{"formula": "SiH overlayer on Ru(0001)", "case": "simulation cell of 1.02 nm² in the surface plane", "xc": "r²SCAN+rVV10//rev-vdW-DF2", "remark": "lies above a mixture of thinner and denser layers in rev-vdW-DF2", "mean formation energy per adsorbate at 3.9 per nm², against SiH₄(g) and H₂(g) [eV]": -1.92}
{"formula": "the reaction Rh(CH2CHCH2)* + O* → Rh(CH2CHCH)* + OH* on Rh(111)", "xc": "r²SCAN+rVV10//rev-vdW-DF2", "remark": "the same calculation in rev-vdW-DF2 missed its lab check; the slab's lower magnetic state isn't used", "activation energy relative to the separately adsorbed reactants [eV]": 1.38}